Simulation summary

HISS run on Pd₂Cu₇ (112̄0) (space group P3̄1m), 9.0 Å film (remark: doubtful: it includes the strain energy of another functional's geometry) finished: surface energy per unit area = 1.45 J/m2
HSE06 hybrid DFT run on Ta₂AuAl (110) (space group P4mm), 4.0 Å film (remark: doubtful: it includes the strain energy of another functional's geometry) finished: surface energy per unit area = 2.00 J/m2
HSE06 hybrid DFT run on GaAlP₂ (112̄0) (space group R3̄m), 9.6 Å film finished: surface energy per unit area = 0.96 J/m2
PET-OMAD-S (machine-learned potential) run on Sr₂Pd (101) (space group I4/mcm), 10.1 Å film finished: surface energy per unit area = 0.40 J/m2